First-principles data

| formula | case | method | remark | activation barrier (from the adsorbed state) [eV] | transition-state energy (relative to the separated reactants) [eV] | reverse barrier (from the adsorbed products) [eV] | overall barrier (largest rise from any state to a later one, desorption included) [eV] |
|---|---|---|---|---|---|---|---|
| crystalline SiO2 in the α-cristobalite form, (101) face, with 4.9 F atoms/nm² | ligand transfer F* + SiHCl(CH3)2 → H* + SiFCl(CH3)2, which hands H to a top Si atom (originally bonded to 3 O and 1 F), 1.63 nm² surface cell | r2SCAN+rVV10 | this method missed its lab check on barriers | 1.75 | 1.37 | 1.81 | 1.75 |